GaSnAsO6 (#163) by r2SCAN → one-dimensional r.m.s. amplitude of vibration of gallium atoms at 0 K 0.035 Å, one-dimensional r.m.s. amplitude of vibration of tin atoms at 0 K 0.029 Å, one-dimensional r.m.s. amplitude of vibration of arsenic atoms at 0 K 0.030 Å, one-dimensional r.m.s. amplitude of vibration of oxygen atoms at 0 K 0.050 Å
Rb2As3 (#69) by r²SCAN+rVV10 → one-dimensional r.m.s. amplitude of vibration of rubidium atoms at 0 K 0.056 Å, one-dimensional r.m.s. amplitude of vibration of arsenic atoms at 0 K 0.054 Å
CaFeOSe (#62) by r2SCAN → one-dimensional r.m.s. amplitude of vibration of calcium atoms at 0 K 0.051 Å, one-dimensional r.m.s. amplitude of vibration of iron atoms at 0 K 0.049 Å, one-dimensional r.m.s. amplitude of vibration of oxygen atoms at 0 K 0.058 Å, one-dimensional r.m.s. amplitude of vibration of selenium atoms at 0 K 0.044 Å
MgIn2O4 (#91) by r2SCAN → one-dimensional r.m.s. amplitude of vibration of magnesium atoms at 0 K 0.049 Å, one-dimensional r.m.s. amplitude of vibration of indium atoms at 0 K 0.033 Å, one-dimensional r.m.s. amplitude of vibration of oxygen atoms at 0 K 0.053 Å
Sn2(SO4)3 (#148) by r²SCAN+rVV10 → one-dimensional r.m.s. amplitude of vibration of tin atoms at 0 K 0.038 Å, one-dimensional r.m.s. amplitude of vibration of sulfur atoms at 0 K 0.043 Å, one-dimensional r.m.s. amplitude of vibration of oxygen atoms at 0 K 0.064 Å
cubic Mg3P2 by r2SCAN → one-dimensional r.m.s. amplitude of vibration of magnesium atoms at 0 K 0.059 Å, one-dimensional r.m.s. amplitude of vibration of phosphorus atoms at 0 K 0.051 Å
CaB2S4 (#60) by r2SCAN → one-dimensional r.m.s. amplitude of vibration of calcium atoms at 0 K 0.064 Å, one-dimensional r.m.s. amplitude of vibration of boron atoms at 0 K 0.063 Å, one-dimensional r.m.s. amplitude of vibration of sulfur atoms at 0 K 0.060 Å
Cu2MnAlTe4 (#121) by r²SCAN+rVV10 → one-dimensional r.m.s. amplitude of vibration of copper atoms at 0 K 0.052 Å, one-dimensional r.m.s. amplitude of vibration of manganese atoms at 0 K 0.051 Å, one-dimensional r.m.s. amplitude of vibration of aluminum atoms at 0 K 0.056 Å, one-dimensional r.m.s. amplitude of vibration of tellurium atoms at 0 K 0.041 Å
La5Nb2O12 (#12) by r2SCAN → one-dimensional r.m.s. amplitude of vibration of lanthanum atoms at 0 K 0.032 Å, one-dimensional r.m.s. amplitude of vibration of niobium atoms at 0 K 0.033 Å, one-dimensional r.m.s. amplitude of vibration of oxygen atoms at 0 K 0.058 Å
CdThMo3O12 (P63/m) by r2SCAN → one-dimensional r.m.s. amplitude of vibration of cadmium atoms at 0 K 0.040 Å, one-dimensional r.m.s. amplitude of vibration of thorium atoms at 0 K 0.029 Å, one-dimensional r.m.s. amplitude of vibration of molybdenum atoms at 0 K 0.036 Å, one-dimensional r.m.s. amplitude of vibration of oxygen atoms at 0 K 0.066 Å
Sr2Ag2ZrS5 (#12) by r2SCAN → one-dimensional r.m.s. amplitude of vibration of silver atoms at 0 K 0.058 Å, one-dimensional r.m.s. amplitude of vibration of strontium atoms at 0 K 0.045 Å, one-dimensional r.m.s. amplitude of vibration of zirconium atoms at 0 K 0.043 Å, one-dimensional r.m.s. amplitude of vibration of sulfur atoms at 0 K 0.054 Å
SrNH (#62) by r2SCAN → one-dimensional r.m.s. amplitude of vibration of strontium atoms at 0 K 0.043 Å, one-dimensional r.m.s. amplitude of vibration of nitrogen atoms at 0 K 0.071 Å, one-dimensional r.m.s. amplitude of vibration of hydrogen atoms at 0 K 0.151 Å